Computed values

Crystal	Symmetry	Functional	Result	measured
tetragonal NaTlBi<sub>2</sub>	I4/mmm	r²SCAN+rVV10	ρ 9.08 g/cm³; cohesive energy E<sub>c</sub> 2.33 eV atom⁻¹; DOS at the Fermi level 0.365 per eV per atom	-
cubic LiMgSb	F-43m	r²SCAN	ρ 3.99 g/cm³; cohesive energy E<sub>c</sub> 2.38 eV atom⁻¹; DOS at the Fermi level 0.176 per eV per atom	-
orthorhombic UReB<sub>2</sub>	Pnma	r²SCAN	ρ 14.75 g/cm³; energy relative to the most stable decomposition products 4 meV atom⁻¹; cohesive energy E<sub>c</sub> 6.83 eV atom⁻¹; DOS at the Fermi level 0.45 per eV per atom	-
rhombohedral In<sub>5</sub>Sn<sub>2</sub>	R-3m	r²SCAN+rVV10	ρ 7.38 g/cm³; cohesive energy E<sub>c</sub> 2.83 eV atom⁻¹; DOS at the Fermi level 0.495 per eV per atom	-
AcGaO3	I4/mcm	r²SCAN	ρ 9.30 g/cm³; cohesive energy E<sub>c</sub> 5.94 eV atom⁻¹	-
hexagonal Ru<sub>2</sub>Os<sub>4</sub>B<sub>7</sub>H	P6<sub>3</sub>/mmc	GGA-PBEsol	ρ 13.26 g/cm³; DOS at the Fermi level 0.30 per eV per atom	-
rhombohedral NbTeI	R3m	r²SCAN+rVV10	ρ 6.59 g/cm³; energy relative to the most stable decomposition products 10 meV atom⁻¹; cohesive energy E<sub>c</sub> 4.19 eV atom⁻¹	-
TlBa2I5	I4/mcm	r²SCAN+rVV10	ρ 5.57 g/cm³; energy relative to the most stable decomposition products 36 meV atom⁻¹; cohesive energy E<sub>c</sub> 3.48 eV atom⁻¹	-
LiBaIn4	Pmma	r²SCAN	ρ 6.04 g/cm³; energy relative to the most stable decomposition products 113 meV atom⁻¹; cohesive energy E<sub>c</sub> 2.59 eV atom⁻¹; DOS at the Fermi level 0.35 per eV per atom	-
tetragonal LaBiOSe<sub>2</sub>	P4/nmm	r²SCAN+D4	ρ 6.93 g/cm³; energy relative to the most stable decomposition products -5 meV atom⁻¹	-
CsHgScI6	R3	r²SCAN+rVV10	ρ 4.78 g/cm³; energy relative to the most stable decomposition products 118 meV atom⁻¹; cohesive energy E<sub>c</sub> 2.66 eV atom⁻¹	-
hexagonal Li<sub>9</sub>MgB<sub>9</sub>	P-6m2	r²SCAN	ρ 1.55 g/cm³; energy relative to the most stable decomposition products 31 meV atom⁻¹; cohesive energy E<sub>c</sub> 3.96 eV atom⁻¹; DOS at the Fermi level 0.16 per eV per atom	-
Na3NbSe4	Pmn21	r²SCAN+rVV10	ρ 3.37 g/cm³; energy relative to the most stable decomposition products 51 meV atom⁻¹; cohesive energy E<sub>c</sub> 3.73 eV atom⁻¹	-
monoclinic CaCH	C2/m	r²SCAN+rVV10	ρ 2.03 g/cm³; energy relative to the most stable decomposition products 74 meV atom⁻¹; cohesive energy E<sub>c</sub> 4.48 eV atom⁻¹	-
orthorhombic K<sub>2</sub>VF<sub>7</sub>	Cmme	r²SCAN+rVV10	ρ 2.86 g/cm³; energy relative to the most stable decomposition products 30 meV atom⁻¹; cohesive energy E<sub>c</sub> 4.36 eV atom⁻¹	-
MgNpO4	Cmmm	r²SCAN	ρ 7.29 g/cm³; energy relative to the most stable decomposition products -63 meV atom⁻¹; cohesive energy E<sub>c</sub> 5.94 eV atom⁻¹	-
Li2CoO2F	P-3m1	r²SCAN+U	ρ 4.31 g/cm³; energy relative to the most stable decomposition products 0 meV atom⁻¹	-
orthorhombic Mg<sub>2</sub>GeS<sub>4</sub>	Pnma	r²SCAN	ρ 2.87 g/cm³; energy relative to the most stable decomposition products -38 meV atom⁻¹; cohesive energy E<sub>c</sub> 3.90 eV atom⁻¹	-
rhombohedral Mg<sub>2</sub>Pt<sub>3</sub>O<sub>8</sub>	R-3m	r²SCAN	ρ 8.29 g/cm³; energy relative to the most stable decomposition products 27 meV atom⁻¹; cohesive energy E<sub>c</sub> 4.67 eV atom⁻¹	-
hexagonal NaH	P6<sub>3</sub>/mmc	r²SCAN	ρ 1.22 g/cm³; cohesive energy E<sub>c</sub> 1.96 eV atom⁻¹	NaH (Fm-3m): cohesive energy = 91.8 kcal/mol, or 1.99 eV per atom (298 K); NaH (rock salt, Fm-3m): density = 1.36 g/cm³ (X-ray density)
orthorhombic La<sub>2</sub>NI<sub>2</sub>Br	Ibam	r²SCAN	ρ 5.62 g/cm³; cohesive energy E<sub>c</sub> 4.73 eV atom⁻¹	-
La6YTh	Fm-3m	r²SCAN	ρ 6.71 g/cm³; cohesive energy E<sub>c</sub> 4.17 eV atom⁻¹; DOS at the Fermi level 1.748 per eV per atom	-
Rb2NaGaF6	Fm-3m	r²SCAN	ρ 4.26 g/cm³; energy relative to the most stable decomposition products -51 meV atom⁻¹; cohesive energy E<sub>c</sub> 4.16 eV atom⁻¹	-
orthorhombic KH<sub>2</sub>Cl<sub>3</sub>	Pmmn	r²SCAN+rVV10	ρ 1.81 g/cm³; energy relative to the most stable decomposition products 18 meV atom⁻¹; cohesive energy E<sub>c</sub> 2.78 eV atom⁻¹	-
tetragonal RbScSe<sub>4</sub>	P4/nbm	r²SCAN+rVV10	ρ 4.78 g/cm³; energy relative to the most stable decomposition products 19 meV atom⁻¹; cohesive energy E<sub>c</sub> 3.87 eV atom⁻¹	-
orthorhombic HfPtSi	Pnma	r²SCAN	ρ 13.92 g/cm³; energy relative to the most stable decomposition products -98 meV atom⁻¹; cohesive energy E<sub>c</sub> 6.76 eV atom⁻¹; DOS at the Fermi level 0.07 per eV per atom	-
3R-CuInO<sub>2</sub>	-	r²SCAN	ρ 6.39 g/cm³; energy relative to the most stable decomposition products 21 meV atom⁻¹; cohesive energy E<sub>c</sub> 4.32 eV atom⁻¹	-
rhombohedral LaAgAl<sub>2</sub>	R-3m	GGA-PBEsol	ρ 6.05 g/cm³; DOS at the Fermi level 0.54 per eV per atom	-
tetragonal V<sub>3</sub>B<sub>4</sub>	P-4m2	r²SCAN	ρ 5.52 g/cm³; cohesive energy E<sub>c</sub> 6.42 eV atom⁻¹; DOS at the Fermi level 0.301 per eV per atom	V3B4 (Immm): density = 5.5 g/cm³ (given as specific gravity)
MgPtSn	P42/mmc	r²SCAN	ρ 8.98 g/cm³; energy relative to the most stable decomposition products -38 meV atom⁻¹; cohesive energy E<sub>c</sub> 4.28 eV atom⁻¹; DOS at the Fermi level 0.37 per eV per atom	-
BaGe3	P63/mmc	GGA-PBEsol	ρ 6.00 g/cm³; DOS at the Fermi level 0.34 per eV per atom	-
KCoO2	R-3m	r²SCAN+U	ρ 4.90 g/cm³; energy relative to the most stable decomposition products 76 meV atom⁻¹	KCoO2 (tetragonal, P4/nmm): density = 3.65 g/cm³ (powder, directly measured, not X-ray density)